tetragonal Pt4Sn [I4/m, no. 87], (101) surface, 10.2 Å film; r2SCAN+SOC (remark: doubtful: it includes the strain energy of another functional's geometry); surface formation energy: 1.50 J/m^2
tetragonal Pt2Ni5 [I4/mmm, no. 139], (101) surface, 7.9 Å film; MEAM (force field); surface formation energy: 1.72 J/m^2
Ti4RuPd [P4/mmm], (101) surface, 11.7 Å film; WC; E_vac − EF: 2.87 eV
CaMgRu2O6 [P312]; HSEsol (remark: not the ground state; doubtful); transverse elastic wave velocity in the polycrystal: 3.301 km/s; Debye temperature (elastic): 482.5 K
tetragonal La2Pd3AlSi4 [P-4m2, no. 115], neutral vacant silicon site (site 1 of 3), 40-atom cell, from the pure elements; PET-OMAD-S (machine-learned potential); formation enthalpy: 1.19 eV
tetragonal Ta3Nb4CN6 [I4mm, no. 107], oxygen atom occupying a nitrogen lattice site (site 3 of 6), 3.33% O; r2SCAN+SOC; electronic density of states near the Fermi level (within about 0.4 eV): 0.364 states/eV per atom
Pb3Zr2SnO9 [Cm]; PBEsol; electron effective mass: 0.36 m_0
cubic Pd7In [Fm-3m, no. 225], lead atom occupying an indium lattice site, 1 in 4; r2SCAN-L; electronic density of states near the Fermi level (within about 0.4 eV): 1.185 states/eV per atom
tetragonal YRh5SnP2 [P4/mmm, no. 123], silicon atom occupying a tin lattice site, 1 in 4; PBEsol; energy of substitution: 0.25 eV
RbCaSb, slab cut parallel to the (100) plane, about 11 Å thick; HSE06; calculated bandgap: 1.61 eV
Ta2W3Mo2 [C2/m], neutral Mo-on-W antisite (8-fold site), 28-atom cell; HSE06; electronic density of states near the Fermi level (within about 0.4 eV): 0.431 states/eV per atom
trigonal Au2Zn3 [P-3m1, no. 164], (11-20) surface, 8.6 Å film; HSE06 (remark: doubtful: it includes the strain energy of another functional's geometry); surface formation energy: 0.85 J/m^2
tetragonal Hf2Ti2CN3 [P4/mmm, no. 123], neutral vacant nitrogen site (next to 4 Hf and 2 Ti), 32-atom cell, from the pure elements; PBEsol; formation enthalpy: 3.71 eV
ScHf2Si2 [P4/mbm], (100) surface, 10.5 Å film; TM; E_vac − EF: 3.77 eV
orthorhombic ScPdGa [Pnma, no. 62], (001) surface, 11.2 Å film; MACE-MPA-0 (machine-learned potential); surface formation energy: 1.48 J/m^2
Ba2ZrTiO6 [P4mm], Sb substituting for Ti, 1 in 4; WC (remark: doubtful: the moment doesn't fit the electron count, so bands are partly filled on this k-mesh); net μ_spin per cell: 0.749 Bohr magnetons; largest local magnetic moment (spin contribution): 0.424 Bohr magnetons